{"compound": "pre-reaction complex of the gas-phase protolysis Mo(NH2)2Cl2 + NH3 → Mo(NH2)3Cl + HCl", "system": "triplet spin state", "method": "ωB97X-D3(BJ)", "H–Cl distance (bond formed in the reaction) [angstrom]": 2.85, "bond order (Mayer) of the H–Cl bond formed on going from reactants to products": 0.00}
{"compound": "protolytic ligand substitution of RhCl3(g) with HN(CH3)2(g) that produces Rh(N(CH3)2)Cl2(g) and releases HCl(g)", "method": "ωB97X-D3(BJ)", "newly formed H–Cl bond distance in product 2 [angstrom]": 1.28, "MBO of the newly formed H–Cl bond in product 2": 0.99}
{"compound": "pre-reaction complex of the gas-phase protolysis Ta(CH3)3Cl2 + PH3 → Ta(CH3)3(PH2)Cl + HCl", "system": "2S+1 = 1", "method": "ωB97X-D3(BJ)", "H–Cl distance (bond formed in the reaction) [angstrom]": 3.41, "bond order (Mayer) of the H–Cl bond formed on going from reactants to products": 0.00}
{"compound": "Ti(CH3)Cl3 + HI → Ti(CH3)Cl2I + HCl TS (protolysis, gas phase)", "system": "singlet PES", "method": "ωB97X-D3(BJ)", "length of the forming H–Cl bond [angstrom]": 1.70, "Mayer bond order of the forming H-Cl bond": 0.29}
{"compound": "SiHCl3 + (CH3)3CNH2 → SiHCl2NHC(CH3)3 + HCl TS (protolysis, gas phase)", "system": "singlet PES", "method": "ωB97X-D3(BJ)", "length of the forming H–Cl bond [angstrom]": 1.80, "Mayer bond order of the forming H-Cl bond": 0.37}
{"compound": "W(NH2)2Cl4 + NH3 → W(NH2)3Cl3 + HCl TS (protolysis, gas phase)", "system": "step 1 of 2 along the singlet reaction coordinate", "method": "ωB97X-D3(BJ)", "H–Cl distance (bond formed in the reaction) [angstrom]": 1.95, "bond order (Mayer) of the H–Cl bond formed on going from reactants to products": 0.26}
{"compound": "the reactant complex of the gas-phase protolysis RuClF(CO)3 + HF → RuF2(CO)3 + HCl", "system": "singlet", "method": "ωB97X-D3(BJ)", "H–Cl distance (bond formed in the reaction) [angstrom]": 3.06, "bond order (Mayer) of the H–Cl bond formed on going from reactants to products": 0.00}
{"compound": "reactant-complex minimum on the gas-phase potential energy surface for the protolysis Ti(CH3)Cl3 + (CH3)2NNH2 → Ti(CH3N(CH3)NH)(CH3)Cl2 + HCl", "system": "2S+1 = 1", "method": "ωB97X-D3(BJ)", "H–Cl distance (bond formed in the reaction) [angstrom]": 2.75, "bond order (Mayer) of the H–Cl bond formed on going from reactants to products": 0.00}
{"compound": "RhCl3 + H2O2 → Rh(OOH)Cl2 + HCl TS (protolysis, gas phase)", "system": "singlet PES", "method": "ωB97X-D3(BJ)", "length of the forming H–Cl bond [angstrom]": 1.56, "Mayer bond order of the forming H-Cl bond": 0.52}